Simulation summary

compound, symmetry, case, method, remark, result
interstitial Se inside the layer in free-standing monolayer 2H-WSe2, -, -, dielectric-dependent range-separated hybrid r²SCAN, the same atoms are lower as another defect; such values missed their lab check, (0/1-) acceptor level below the conduction band 0.50 eV
4H-SiC, P63mc, "Ti on Si's site next to interstitial N, 4H polytype, charge +2, spin 1/2, on the quasi-cubic site of Si, about Cs symmetry, nucleus: N with 1 C at 1.26 Å, 1 Si at 1.83 Å and 1 Ti at 2.15 Å, part of the defect and with the most spin", HSE, -, smallest-magnitude principal value of the ¹⁴N hyperfine tensor -4.66 MHz; intermediate-magnitude principal value of the ¹⁴N hyperfine tensor -6.75 MHz; A(¹⁴N) principal value (largest in magnitude) 82.6 MHz; core contribution to A_iso(¹⁴N) -30.5 MHz
amorphous indium-gallium oxide (1:1 In:Ga), -, "O atom (bonded to 3 In and 1 Ga; 3.13 Å from the defect) at an O vacancy holding one H (charge +1; as H on metal; the missing O was bonded to 2 In and 1 Ga; nearest metals Ga at 1.7 Å, In at 2.2 Å, In at 2.3 Å, In at 3.6 Å and In at 3.7 Å)", r²SCAN, such values missed their lab check; a learned potential made the glass, ¹⁷O NMR quadrupolar coupling parameter C_Q 1.34 MHz; η_Q 0.73
"fluorinated monoclinic HfO2(001), with 7.6 bridging F per nm²", -, "N atom (bonded to 3 H, and to Hf of the surface; donating an H bond to O) of intact adsorbed NH3, coverage 0.95 per nm²", r²SCAN+rVV10, "one of several forms of this termination; the surface is metastable, as it has a lower form", bond length d(N-H) 1.02 Å; bond length between adsorbate N and surface Hf 2.33 Å; H···O hydrogen-bond length (as donor) 2.15 Å; height z (z = 0 at the top heavy atom of the adsorbate-free surface) 1.0 Å